Q: What does DFT-LDA give for CdCl8Zn3 [R-3m, no. 166]?
A: The mean atomic volume is 20.8 Å3/atom.

Task: estimate the HSE06@PBE result for Nb substituting for Ta in M-type LuTaO4 [C2/c] (1 in 4).
Answer: computed widest gap in the density of states around E_F 5.711 eV and computed HOMO-LUMO gap 5.711 eV

Task: estimate the DFT (PBEsol) result for AgIrSi2 [Pmn2_1, no. 31].
Answer: DOS within ~0.2 eV of E_F 0.338 states/eV per atom

Task: estimate the DFT (PBEsol) result for a neutral Ti-on-Hf antisite in HfTiSi4 [F222] (36-atom cell, from the pure elements).
Answer: formation enthalpy -0.23 eV

Task: estimate the DFT (PBE) result for a (100)-oriented yttrium orthoniobate surface [P2_1, no. 4] (10.4 Å film).
Answer: electron affinity 3.90 eV

Q: What does DFT-LDA give for a neutral Al interstitial in ScAlPAs [Pmn21] (32-atom cell)?
A: The computed HOMO-LUMO gap is 0.000 eV.

Q: What does rev-vdW-DF2 give for HfN2Ti3 [Amm2, no. 38] (remark: doubtful: it includes the strain energy of another functional's geometry)?
A: The formation energy from the elements is -1.42 eV/atom.

Task: estimate the revPBE+D3 result for a (10-11)-oriented A-type lutetium(III) oxide surface [P-3m1, no. 164] (10.9 Å film).
Answer: electron affinity 1.22 eV
Measurements on Lu2O3 (Ia-3) find an electron affinity of 2 eV.